| formula | space group | functional | result |
|---|---|---|---|
| RbTl2RuF8 | P2/m | r2SCAN | 4p-projected electron count per Rb site in the occupied bands 6.0; mean energy of the filled rubidium 4p states measured from the valence band edge -8.60 eV; 6s-projected electron count per Tl site in the occupied bands 1.8; mean energy of the filled thallium 6s states measured from the valence band edge -2.42 eV; 6p-projected electron count per Tl site in the occupied bands 0.4; mean energy of the filled thallium 6p states measured from the valence band edge -2.56 eV |
| Mg7Ga4 | P-6m2 | r2SCAN | Ga 4s PDOS at EF (states/eV/Ga atom) 0.055; Ga 4p PDOS at EF (states/eV/Ga atom) 0.54 |
| TbTmS2Br2 | Pmm2 | r2SCAN+rVV10 | dNN(Tm–S) 2.69 Å; dNN(Tb–S) 2.70 Å; dNN(Tm–Br) 2.77 Å; dNN(Tb–Br) 2.81 Å |
| LaMgGa6 | Pmm2 | r2SCAN | formation energy from the elements -0.3 eV/atom |
| CsRbTlBr3 | P2_1/m | r2SCAN+rVV10 | b-axis electron effective mass 0.66 m0; me*[100] 12 m0 |
| TlAgMgCl4 | P2_1/m | r2SCAN+rVV10 | dNN(Mg–Cl) 2.31 Å; dNN(Ag–Cl) 2.56 Å; dNN(Tl–Cl) 3.12 Å |
| K2PtCl4F2 | I4/mmm | r2SCAN with spin–orbit coupling | valence-band spin splitting Δv 0.00 meV; linear spin-splitting coefficient for holes 0.00 eV Å; spin splitting ΔCB 0.00 meV; spin-splitting coefficient αCB 0.00 eV Å |
| Ba2ZnTeS5 | Cmc2_1 | r2SCAN+rVV10 | dNN(Zn–S) 2.27 Å; dNN(Te–S) 2.46 Å; dNN(Ba–S) 3.04 Å |
| Hf6Zr3O | Cmc2_1 | r2SCAN | ρλ along the worst axis 41.1 ×10⁻¹⁶ Ω m² |
| C26H36Cd2N2S6 | P-1 | r2SCAN+rVV10 | mean Bader basin volume V_Bader of N 7.3 Å3; mean Bader basin volume V_Bader of H 6.5 Å3; mean Bader basin volume V_Bader of Cd 19.6 Å3; mean Bader basin volume V_Bader of C 10.5 Å3; mean Bader basin volume V_Bader of S 30.5 Å3 |
| PtBe12 | I4/mmm | r2SCAN | interstitial electron count per f.u. 12.95 |
| Zr5Pd4Zn | P4/mmm | r2SCAN | 4d-projected electron count per Zr site in the occupied bands 3.0; Zr 4d-band center vs. EF (occupied states) -2.26 eV; 4d-projected electron count per Pd site in the occupied bands 9.2; Pd 4d-band center vs. EF (occupied states) -3.87 eV; 3d-projected electron count per Zn site in the occupied bands 9.9; Zn 3d-band center vs. EF (occupied states) -7.39 eV |